Calculated properties

| Crystal | System | Theory | Remark | Segregation energy from the film's middle (negative if favorable) [eV per Ca] |
|---|---|---|---|---|
| unsupported (0001) slab of corundum-type α-Al$_2$O$_3$ (space group R-3c) containing 7 cation layers | (hkl) relative to a 4.8 Å × 4.8 Å × 13.0 Å cell, 2 × 2 in-plane supercell, adsorbate-free, 2 Ca on Al sites with 1 V_O per 78 Å² cell, dopants in the first cation layer | r2SCAN on r2SCAN+rVV10 geometries | the same calculation in r2SCAN+rVV10 missed its lab check; includes a lasting rearrangement of the host with the dopants in the middle | -1.934 |
| substrate-free ultrathin film of anatase-type TiO$_2$ (parent space group I41/amd, (101) orientation, 6 cation layers) | 2 × 1 lateral supercell, no passivation, Ca_Ti ×1 and V_O ×1 per 39 Å² cell, dopants in the outermost cation plane | r2SCAN+rVV10 | this method missed its lab check | -1.229 |